Simulation summary

Task: estimate the RPBE result for a single In adatom at a close-packed step of fcc Co(100) (remark: the same calculation in r2SCAN+rVV10 missed its lab check on barriers).
Answer: activation energy for adatom hopping on the upper terrace 0.198 eV, hop barrier for an adatom attached at the step's foot, moving along the step 0.133 eV, Ea for step descent by hopping (initial state at the upper step edge) 0.328 eV, ΔEES for the hopping mechanism, ETS(descent) − ETS(terrace) 0.193 eV, step-edge exchange barrier for downward transport, referenced to the adatom at the upper edge 0.883 eV and ES barrier for descent by exchange, E_saddle(step) − E_saddle(terrace) 0.748 eV

Task: estimate the RPBE result for a single Au adatom at a B step (with a triangular microfacet) of Mg(0001) (remark: the same calculation in r2SCAN+rVV10 missed its lab check on barriers; the adatom is metastable, as it's lower once it enters or rearranges the surface).
Answer: activation energy for adatom hopping on the upper terrace 0.059 eV, hop barrier for an adatom attached at the step's foot, moving along the step 0.287 eV, Ea for step descent by hopping (initial state at the upper step edge) 0.215 eV, ΔEES for the hopping mechanism, ETS(descent) − ETS(terrace) 0.039 eV, step-edge exchange barrier for downward transport, referenced to the adatom at the upper edge 0.055 eV and ES barrier for descent by exchange, E_saddle(step) − E_saddle(terrace) -0.122 eV

Task: estimate the PBEsol result for an isolated Mg adatom at the B-type step (triangular microfacet) on Rh(111) (remark: the same calculation in r2SCAN+rVV10 missed its lab check on barriers).
Answer: activation energy for adatom hopping on the upper terrace 0.084 eV, hop barrier for an adatom attached at the step's foot, moving along the step 0.270 eV, Ea for step descent by hopping (initial state at the upper step edge) 0.610 eV, ΔEES for the hopping mechanism, ETS(descent) − ETS(terrace) 0.591 eV, step-edge exchange barrier for downward transport, referenced to the adatom at the upper edge 0.810 eV and ES barrier for descent by exchange, E_saddle(step) − E_saddle(terrace) 0.791 eV

Q: What does RPBE give for an isolated Nb adatom at the A step of stepped Ag(111) (square microfacet) (remark: the same calculation in r2SCAN+rVV10 missed its lab check on barriers; the adatom is metastable, as it's lower once it enters or rearranges the surface)?
A: The activation energy for adatom hopping on the upper terrace is 0.041 eV, the hop barrier for an adatom attached at the step's foot, moving along the step is 0.326 eV, the Ea for step descent by hopping (initial state at the upper step edge) is 0.637 eV, the ΔEES for the hopping mechanism, ETS(descent) − ETS(terrace) is 0.627 eV, the step-edge exchange barrier for downward transport, referenced to the adatom at the upper edge is 0.014 eV and the ES barrier for descent by exchange, E_saddle(step) − E_saddle(terrace) is 0.003 eV.

Q: What does r²SCAN+rVV10 give for an isolated Zn adatom at the B-type step (triangular microfacet) on Al(111) (remark: this method missed its lab check on barriers)?
A: The activation energy for adatom hopping on the upper terrace is 0.098 eV, the hop barrier for an adatom attached at the step's foot, moving along the step is 0.332 eV, the Ea for step descent by hopping (initial state at the upper step edge) is 0.075 eV, the ΔEES for the hopping mechanism, ETS(descent) − ETS(terrace) is 0.112 eV, the step-edge exchange barrier for downward transport, referenced to the adatom at the upper edge is 0.016 eV and the ES barrier for descent by exchange, E_saddle(step) − E_saddle(terrace) is 0.054 eV.

Task: estimate the PBEsol result for a single Zn adatom at a B step (with a triangular microfacet) of Au(111) (remark: the same calculation in r2SCAN+rVV10 missed its lab check on barriers).
Answer: activation energy for adatom hopping on the upper terrace 0.118 eV, hop barrier for an adatom attached at the step's foot, moving along the step 0.153 eV, Ea for step descent by hopping (initial state at the upper step edge) 0.168 eV, ΔEES for the hopping mechanism, ETS(descent) − ETS(terrace) -0.035 eV, step-edge exchange barrier for downward transport, referenced to the adatom at the upper edge 0.174 eV and ES barrier for descent by exchange, E_saddle(step) − E_saddle(terrace) -0.029 eV

Task: estimate the PBEsol result for an isolated Mn adatom at the A step of stepped Zn(0001) (square microfacet) (remark: the same calculation in r2SCAN+rVV10 missed its lab check on barriers; the adatom is metastable, as it's lower once it enters or rearranges the surface).
Answer: activation energy for adatom hopping on the upper terrace 0.164 eV, hop barrier for an adatom attached at the step's foot, moving along the step 0.103 eV, Ea for step descent by hopping (initial state at the upper step edge) 0.338 eV, ΔEES for the hopping mechanism, ETS(descent) − ETS(terrace) 0.174 eV, step-edge exchange barrier for downward transport, referenced to the adatom at the upper edge 0.164 eV and ES barrier for descent by exchange, E_saddle(step) − E_saddle(terrace) 0.000 eV

Task: estimate the RPBE result for a single Nb adatom at a B step (with a triangular microfacet) of Cu(111) (remark: the same calculation in r2SCAN+rVV10 missed its lab check on barriers; the adatom is metastable, as it's lower once it enters or rearranges the surface; the saddle is unconfirmed; functionals disagree on its spin).
Answer: activation energy for adatom hopping on the upper terrace 0.039 eV, ΔEES for the hopping mechanism, ETS(descent) − ETS(terrace) 0.767 eV and ES barrier for descent by exchange, E_saddle(step) − E_saddle(terrace) -0.030 eV

Task: estimate the RPBE result for an isolated Ta adatom at the B-type step (triangular microfacet) on Re(0001) (remark: the same calculation in r2SCAN+rVV10 missed its lab check on barriers).
Answer: activation energy for adatom hopping on the upper terrace 0.261 eV, hop barrier for an adatom attached at the step's foot, moving along the step 0.338 eV, Ea for step descent by hopping (initial state at the upper step edge) 1.491 eV, ΔEES for the hopping mechanism, ETS(descent) − ETS(terrace) 1.258 eV, step-edge exchange barrier for downward transport, referenced to the adatom at the upper edge 0.914 eV and ES barrier for descent by exchange, E_saddle(step) − E_saddle(terrace) 0.680 eV

Task: estimate the r²SCAN+rVV10 result for Ag/Ni(100), single adatom at a close-packed step (remark: this method missed its lab check on barriers).
Answer: activation energy for adatom hopping on the upper terrace 0.410 eV, hop barrier for an adatom attached at the step's foot, moving along the step 0.244 eV, Ea for step descent by hopping (initial state at the upper step edge) 0.819 eV, ΔEES for the hopping mechanism, ETS(descent) − ETS(terrace) 0.455 eV, step-edge exchange barrier for downward transport, referenced to the adatom at the upper edge 1.138 eV and ES barrier for descent by exchange, E_saddle(step) − E_saddle(terrace) 0.774 eV

Q: What does PBEsol give for an isolated Ag adatom at the A step of stepped Ti(0001) (square microfacet) (remark: the same calculation in r2SCAN+rVV10 missed its lab check on barriers)?
A: The activation energy for adatom hopping on the upper terrace is 0.065 eV, the hop barrier for an adatom attached at the step's foot, moving along the step is 0.224 eV, the Ea for step descent by hopping (initial state at the upper step edge) is 0.641 eV, the ΔEES for the hopping mechanism, ETS(descent) − ETS(terrace) is 0.729 eV, the step-edge exchange barrier for downward transport, referenced to the adatom at the upper edge is 0.443 eV and the ES barrier for descent by exchange, E_saddle(step) − E_saddle(terrace) is 0.531 eV.

Task: estimate the r²SCAN+rVV10 result for an isolated Ag adatom at the B-type step (triangular microfacet) on Hf(0001) (remark: this method missed its lab check on barriers; the slab's magnetism may be an artefact).
Answer: activation energy for adatom hopping on the upper terrace 0.128 eV, hop barrier for an adatom attached at the step's foot, moving along the step 0.363 eV, Ea for step descent by hopping (initial state at the upper step edge) 0.727 eV, ΔEES for the hopping mechanism, ETS(descent) − ETS(terrace) 0.645 eV, step-edge exchange barrier for downward transport, referenced to the adatom at the upper edge 0.806 eV and ES barrier for descent by exchange, E_saddle(step) − E_saddle(terrace) 0.724 eV